{"compound": "trigonal Ca2Ta4C5", "space_group": "P-3m1", "method": "r²SCAN", "magnetization M [μB per atom]": 0.00}
{"compound": "Fe4CoGa2", "space_group": "R-3m", "system": "(01-18) surface", "method": "r²SCAN", "WF [eV]": 4.23}
{"compound": "trigonal MgZn2N2", "space_group": "P-3m1", "method": "HSE", "magnetization M [μB per atom]": 0.00}
{"compound": "monoclinic lanthanum oxide (La2O3)", "space_group": "C2/m", "method": "r²SCAN", "magnetization M [μB per atom]": 0.00}
{"compound": "orthorhombic AgNpO4", "space_group": "Pbcm", "method": "r²SCAN", "magnetization M [μB per atom]": 0.00}
{"compound": "AlSiSe", "space_group": "R-3m", "method": "HSE", "theoretical direct gap Eg^dir [eV]": 2.35, "theoretical band gap in the presence of spin-orbit coupling [eV]": 1.75}
{"compound": "Sr2TeSe", "space_group": "R-3m", "method": "r²SCAN", "elastic shear modulus [GPa]": 26, "Young's modulus E [GPa]": 63}
{"compound": "rhombohedral HgCd3In5Ga3S16", "space_group": "R3m", "method": "r²SCAN", "Eb (hydrogenic donor) [meV]": 9.3, "orbit radius of a donor electron in the hydrogenic model [Å]": 53.0, "static permittivity εs in the screened Coulomb potential of a point charge": 14.6}
{"compound": "Y3InS", "space_group": "Pnma", "method": "r2SCAN+rVV10", "remark": "the magnetic order is undecided", "magnetization M [μB per atom]": 0.19}
{"compound": "TiTaVIr3Ge2Bi", "space_group": "Cm", "method": "r²SCAN", "elastic shear modulus [GPa]": 68, "Young's modulus E [GPa]": 181}
{"compound": "fcc nickel", "method": "r²SCAN", "ρ [g cm⁻³]": 9.27, "E_compound − E_competing phases [meV atom⁻¹]": 0, "cohesive energy [eV per atom]": 4.65, "DOS at EF [per eV per atom]": 1.18, "measured": "density 8.9 g/cm³ (fibre), cohesive energy 4.44 eV per atom (extrapolated to 0 K)"}
{"compound": "trigonal KSc29Zr6As28Te14", "space_group": "P-3", "method": "r²SCAN", "mean atomic volume [Å^3/atom]": 25.6}
{"compound": "triclinic Ge10O17", "space_group": "P1", "method": "r²SCAN", "magnetization M [μB per atom]": 0.00}
{"compound": "tetragonal Ta4Co3Au2(100) surface", "space_group": "I4/mcm", "method": "r²SCAN", "WF [eV]": 4.07}
{"compound": "cubic Zn4B6O13", "space_group": "I-43m", "system": "In replacing Zn (In_Zn)", "method": "the study of a defect in HSE06 (with r2SCAN's lattice and size correction)", "EC − ED for In (HSE06) [eV]": 1.37, "defect acceptor ionization energy EA − EV calculated with HSE06 [eV]": 4.21, "distance of the deepest charge transition level from the closer band edge, calculated with HSE06 [eV]": 1.37}
{"compound": "orthorhombic CaTiN2", "space_group": "Pmmn", "method": "r²SCAN", "magnetization M [μB per atom]": 0.00}
{"compound": "Pt2SnH2", "space_group": "I4/mmm", "method": "r2SCAN+rVV10", "mean atomic volume [Å^3/atom]": 12.0}
{"compound": "bixbyite alumina", "space_group": "Ia-3", "method": "BEEF-vdW", "magnetization M [μB per atom]": 0.00}
{"compound": "monoclinic Ag2Mg3Cd2I12(001) surface", "space_group": "P2/m", "method": "r²SCAN", "ionization potential (IP) [eV]": 6.50}
{"compound": "GdSiPN4", "space_group": "I-4", "system": "(001) surface", "method": "r²SCAN", "surface energy γ [J m⁻²]": 1.85}
{"compound": "triclinic Y17Fe6SbO36", "space_group": "P1", "method": "r2SCANh", "remark": "the magnetic order is undecided", "magnetization M [μB per atom]": 0.50}
{"compound": "triclinic Sr3BeIn8I32", "space_group": "P1", "method": "optB86b-vdW", "theoretical band gap [eV]": 1.45}
{"compound": "tetragonal Zr30Ag5In12Ga", "space_group": "I422", "method": "GGA-PBEsol", "ρ [g cm⁻³]": 7.68, "E_compound − E_competing phases [meV atom⁻¹]": 76, "DOS at EF [per eV per atom]": 1.34}
{"compound": "tetragonal Li3In3GeTe4Se4", "space_group": "P-4", "method": "r2SCAN+rVV10", "magnetization M [μB per atom]": 0.00}